Calculated properties

Formula	Space group	Method	Signed inversion gap at the r2SCAN level (positive if normal, negative if inverted) [eV]
rhombohedral ThH₂I₂	R3̄m, #166	r²SCAN with spin-orbit coupling	2.30
tetragonal Au₃Ca₄Sb	I4/mmm, #139	r²SCAN with spin-orbit coupling	-0.99
monoclinic LaSeS	P2₁/c, #14	r²SCAN with spin-orbit coupling	1.33
monoclinic Sn₆Se₅	C2/m, #12	r²SCAN with spin-orbit coupling	0.53
orthorhombic Ga₂Ca₃Si₂	Immm, #71	r²SCAN with spin-orbit coupling	-0.89
ZrMoAl6	P4/mmm	r²SCAN with spin-orbit coupling	-2.49
pyrite-type MgTe₂	-	r²SCAN with spin-orbit coupling	1.29
B1 LaAs	-	r²SCAN with spin-orbit coupling	0.23
cubic ordered GaSb₀.₇₅As₀.₂₅	P4̄3m, #215	r²SCAN with spin-orbit coupling	0.18
rhombohedral Sc₂GeTe	R3̄m, #166	r²SCAN with spin-orbit coupling	0.22
rhombohedral WBSe	R3̄m, #166	r²SCAN with spin-orbit coupling	0.75
chalcopyrite SnCdAs₂	I4̄2d, #122	r²SCAN with spin-orbit coupling	-0.09
tetragonal SnBeSb₂	I4̄2d, #122	r²SCAN with spin-orbit coupling	0.33